Computed values

Q: What does DFT (PBE) give for ordered In₀.₂₅Al₀.₇₅As [R3m] ((0001) plane strained biaxially by +0.8%)?
A: The V/N is 25.3 Å^3/atom.